| compound | symmetry | system | functional | remark | surface energy σ [J/m^2] |
|---|---|---|---|---|---|
| phosphoryl dibromide fluoride (POBr2F) | P2_1/c | (011) slab | r²SCAN+rVV10 | perhaps lowered by a distortion | 0.11 |
| Hf3CuSi3 | C2/m | (20-1) slab | r2SCAN | - | 1.88 |
| RbInBr2 | R-3m | (10-17) surface | r²SCAN+rVV10 | perhaps lowered by a distortion | 0.14 |
| V3Ru4Si | R-3m | (0001) surface | r2SCAN | - | 2.53 |
| GdBi3Fe4O12 | Pm | (001) slab | r²SCAN+U | - | 0.91 |
| Ti2Ni | I4/mmm | (110) slab, non-spin-polarized | r2SCAN | - | 2.11 |
| Co2Si3 | Pcca | (011) surface, no spin | r2SCAN | perhaps lowered by a distortion | 1.36 |
| Mg5Rh6Sb | Immm | (101) surface | r2SCAN | - | 1.92 |
| LiNiO2 | C2/m | (112) surface | r2SCAN | - | 0.81 |
| Sr2FeO4 | I4/mmm | (110) slab | r2SCAN | - | 0.82 |
| NaSrBr3 | R-3 | (10-14) slab | r²SCAN+rVV10 | - | 0.27 |
| Ti4Sn | Imma | (103) surface | r2SCAN | - | 1.85 |